DFT results

Within PET-OMat-S (machine-learned potential), Al6PAs5 in Pm is found to have an enthalpy of formation of -0.50 eV/atom.